Calculated properties

Q: What does HSE06+D3 give for Tl2SnCl4F2 in I4/mmm?
A: The volume per atom is 27 Å^3/atom.